DFT results

| Formula | Symmetry | Theory | Result |
|---|---|---|---|
| V2OTe2 | I4/mmm | r2SCAN meta-GGA | density 5.50 g/cm³; energy above competing phases 21 meV/atom; cohesive energy 4.59 eV/atom; states at Fermi level 0.45 per eV per atom |
| La3MgN | Pm-3m | r2SCAN meta-GGA | density 5.43 g/cm³; cohesive energy 4.37 eV/atom; states at Fermi level 0.86 per eV per atom |
| Zn2Ir3OsRu2 | P-6m2 | DFT (PBE) | density 16.16 g/cm³; energy above competing phases -1 meV/atom; cohesive energy 5.87 eV/atom; states at Fermi level 0.76 per eV per atom |
| V3TiLi3O8 | R-3m | r2SCAN+U | density 3.98 g/cm³; energy above competing phases 35 meV/atom |
| Li2FeO3 | Fdd2 | r2SCAN+U | density 3.82 g/cm³ |
| Cs2GeI6 | Fm-3m | r2SCAN+rVV10 | density 4.92 g/cm³; energy above competing phases 33 meV/atom; cohesive energy 2.53 eV/atom |
| MnZrI6 | P-31c | r2SCAN+U+rVV10 | density 4.99 g/cm³; energy above competing phases -3 meV/atom |
| FeNa2Cl4 | Pbam | r2SCAN meta-GGA | density 2.65 g/cm³; energy above competing phases 4 meV/atom; cohesive energy 3.38 eV/atom |
| LaIF2 | R-3m | r2SCAN+D4 | density 5.62 g/cm³; energy above competing phases -29 meV/atom |
| Ga2Ir3Mg3 | R3m | r2SCAN meta-GGA | density 11.07 g/cm³; cohesive energy 4.43 eV/atom; states at Fermi level 0.45 per eV per atom |
| AsTe2 | C2/m | r2SCAN+rVV10 | density 6.20 g/cm³; energy above competing phases 58 meV/atom; cohesive energy 2.64 eV/atom; states at Fermi level 0.37 per eV per atom |
| CaCsP | P4/nmm | r2SCAN+rVV10 | density 3.31 g/cm³; energy above competing phases -103 meV/atom; cohesive energy 3.19 eV/atom |
| K2BeC4 | I-42d | r2SCAN meta-GGA | density 1.81 g/cm³; energy above competing phases 229 meV/atom; cohesive energy 5.00 eV/atom |
| Mo3FrO8 | P-3m1 | r2SCAN meta-GGA | density 4.37 g/cm³; energy above competing phases 27 meV/atom |
| V2LiH6 | I4/mmm | r2SCAN meta-GGA | density 3.14 g/cm³; energy above competing phases -4 meV/atom; cohesive energy 3.07 eV/atom; states at Fermi level 0.19 per eV per atom |
| PbThCl6 | F222 | DFT (PBE) | density 2.34 g/cm³; energy above competing phases 20 meV/atom; cohesive energy 4.05 eV/atom |